Computed values

reidite (ZrSiO4) (space group I4_1/a, #88) by DFT-r2SCAN → highest polar longitudinal frequency 1023 cm-1
SrIn (space group Fdd2, #43), holes by HSE06 + spin-orbit coupling → Seebeck coefficient at 600 K (doping 1e+18 per cm³) -65 μV/K, Seebeck coefficient at 600 K (doping 1e+19 per cm³) -63 μV/K, Seebeck coefficient at 600 K (doping 1e+20 per cm³) -46 μV/K, Seebeck coefficient at 600 K (doping 1e+21 per cm³) 67 μV/K
CH5MnO4P (space group Pnma, #62) by r²SCAN+rVV10 (remark: without LO-TO splitting) → top optical phonon 3613 cm-1
double perovskite Sr2CuWO6, for T = 300 K by DFT-r2SCAN → cubic forces at classical thermal displacements percent of harmonic 17, four phonon percent of heat carrying phonons scattering 13, tunnelling percent of conductivity 16
CuAsTe3 (space group Cmc2_1, #36), for T = 300 K by r²SCAN+rVV10 → median speed (heat carriers along the worst direction) 1.1 km/s, median lifetime (heat carriers along the worst direction) 7.2 ps
Ag2In2GeS6 (space group Cc, #9) by DFT-r2SCAN → powder d 6.82 pm/V, largest d with pump and harmonic polarised alike 8.15 pm/V, Miller ratio 0.054 pm/V
clinoenstatite (MgSiO3) (space group P2_1/c, #14) by DFT-r2SCAN → rms displacement along one axis at 0 K (Mg) 0.050 Å, rms displacement along one axis at 0 K (Si) 0.040 Å, rms displacement along one axis at 0 K (O) 0.053 Å
Na2Ir(OH)6 (space group P-1, #2) by DFT-HSE06 → electronic permittivity 2.92, refractive index 1.71, birefringence 0.104, reflectance below the gap 0.069, electronic polarisability 12.4 Å³ per formula unit
BaLa2Se4 (space group I-42d), at 300 K by r²SCAN+rVV10 → lattice thermal conductivity (a) 1.4 W/(m K), lattice thermal conductivity (b) 1.4 W/(m K), lattice thermal conductivity (c) 1.5 W/(m K)
TlTbTe2 (space group R-3m), electrons by r²SCAN + spin-orbit coupling (remark: The undoped crystal's own electrons and holes change the coefficient by 10 μV/K or more up to 10¹⁸ per cm³ at 600 K and up to 10¹⁹ at 900 K, and the second set's often at heavier doping and lower temperature too. Those values hang on the gap, and on giving electrons and holes the same relaxation time. r2SCAN usually makes a gap too narrow. In the DFT code and without spin-orbit coupling, HSE06 gives these bands a gap of 0.94 eV) → Seebeck coefficient at 900 K (doping 1e+18 per cm³) -36 μV/K, Seebeck coefficient at 900 K (doping 1e+19 per cm³) -474 μV/K, Seebeck coefficient at 900 K (doping 1e+20 per cm³) -329 μV/K, Seebeck coefficient at 900 K (doping 1e+21 per cm³) -136 μV/K
TlSbF6 (space group R-3m, #166) by DFT-r2SCAN (remark: has imaginary modes) → electronic permittivity 2.37, refractive index 1.54, birefringence 0.022, reflectance below the gap 0.045, electronic polarisability 10.0 Å³ per formula unit, highest polar longitudinal frequency 672 cm-1
Ti4ON3 (space group Pm-3m, #221) by DFT-r2SCAN → resistivity rise at 300 K 0.39 % per K, resistivity at 77 K 3.3 μΩ cm, resistivity of 8nm wire along best of three axes at 300 K 33 μΩ cm, current weighted mean free path at 300 K 2.2 nm, Drude lifetime at 300 K 3.0 fs, electronic thermal conductivity by Wiedemann Franz at 300 K 26 W/(m K)